First-principles data

Q: What does r2SCAN give for P on N's site next to P on N's site in wurtzite GaN (P63mc) (charge 0) (remark: such values missed their lab check, which had only other elements)?
A: The initial-state Ga 2p binding-energy shift from the perfect crystal (one atom 1.5 Å from the defect's centre) is 0.16 eV, the initial-state Ga 2p binding-energy shift from the perfect crystal (mean over 4 atoms 2.7 Å from the defect's centre) is 0.11 eV, the initial-state Ga 2p binding-energy shift from the perfect crystal (mean over 2 atoms 3.6 Å from the defect's centre) is 0.11 eV and the initial-state Ga 2p binding-energy shift from the perfect crystal (mean over 2 atoms 3.7 Å from the defect's centre) is 0.08 eV.

Q: What does r2SCAN give for a pair made of nitrogen at the oxygen position and the gallium self-interstitial (N_O–Ga_i) in beta-Ga2O3 (charge 0, on the O site with 3 Ga at 1.84 to 1.94 Å) (remark: such values missed their lab check, which had only other elements)?
A: The initial-state Ga 2p binding-energy shift from the perfect crystal (one atom 1.0 Å from the defect's centre) is -0.17 eV, the initial-state Ga 2p binding-energy shift from the perfect crystal (mean over 2 atoms 2.1 Å from the defect's centre) is -0.17 eV, the initial-state Ga 2p binding-energy shift from the perfect crystal (one atom 2.7 Å from the defect's centre) is 0.00 eV, the initial-state Ga 2p binding-energy shift from the perfect crystal (mean over 2 atoms 3.1 Å from the defect's centre) is -0.08 eV and the initial-state Ga 2p binding-energy shift from the perfect crystal (one atom 3.2 Å from the defect's centre) is -0.04 eV.